Calculations on a (100) slab of Be4CdTe5 in I-4m2, no. 119 (8.1 Å thin film) with HISS+SOC yield a theoretical smallest valence-to-conduction band gap at the same k-point of 2.808 eV.

With HSEsol, we obtain for a (100) slab of SrMg2Zn2 in I4/mmm, no. 139 (13.3 Å thin film) (remark: doubtful: it includes the strain energy of another functional's geometry) a surface formation energy of 0.80 J m-2.

Calculations on a Ge-on-Ga substitution in Ga4NPAs2 in I-42m, no. 121 (site fraction 1/16) with r²SCAN yield a theoretical maximum gap around the Fermi energy of 0.372 eV and a theoretical HOMO-LUMO gap of 0.000 eV.

With r2SCAN+D3(BJ), we obtain for CaAgSeCl in R-3m an a-axis length of 4.262 Å and a unit-cell edge length c of 36.87 Å.

Calculations on a (110) slab of Ba3Zn4Ge2 in C2/m, no. 12 (16.5 Å thin film) with r2SCAN+SOC yield a density of states within about 0.2 eV of the Fermi energy of 0.580 states/eV per atom.

With HSE06, we obtain for a neutral Ge monovacancy in Ba2GeO2Te2 in P2_1/m, no. 11 (28 atoms per supercell, pure elements as reference) (remark: doubtful: it includes the strain energy of another functional's geometry) a formation enthalpy of 4.74 eV.

Calculations on a (11-20) slab of FrOsF6 in R-3, no. 148 (4.0 Å thin film) with r²SCAN yield a net spin moment of 0.38 μ_B/atom.

With rVV10, we obtain for a neutral S-on-Se antisite (next to 2 Hf and 1 Zr) in a sheet of Hf2ZrS2Se4 (27-atom cell, from the pure elements) (remark: doubtful: it includes the strain energy of another functional's geometry) a formation enthalpy of -0.63 eV.